crystal; system; method; remark; result
Ru(0001) with a quarter monolayer of atomic oxygen adsorbed at hcp hollows in a (2×2) arrangement; "surface Ru atom (bonded to 9 Ru, and to Cl of the adsorbate; 1.2 Å below the adsorbate-free surface's top heavy atom; one of 2 alike) beside intact adsorbed HfCl4, 0.99 nm⁻² coverage"; r2SCAN ΔSCF on r2SCAN+rVV10 geometries; its lab check passed, but had no case like this; "Ru 3d5/2 binding energy (referenced to the Fermi level, calibrated to one measured line) 279.68 eV; binding energy offset of the ruthenium 3d5/2 photoemission peak from the substrate's own peak -0.31 eV; initial-state component of the Ru 3d5/2 binding energy shift with respect to the substrate line -0.27 eV; final-state component of the Ru 3d5/2 CLS (referenced to the substrate line) -0.04 eV"
bare RuAl(110); "surface Ru atom (bonded to 6 Al and 4 Ru, and to N and Si of the adsorbate; 0.2 Å above the adsorbate-free surface's top heavy atom; one of 2 alike) beside intact adsorbed SiH2(NMe2)2, coverage 1.00 per nm²"; r2SCAN ΔSCF on r2SCAN+rVV10 geometries; "its lab check passed, but had no case like this; its calibration, in a metal, may not carry over; at best metastable, as a reacted form is lower"; Ru 3d5/2 binding energy (referenced to the Fermi level, calibrated to one measured line) 279.02 eV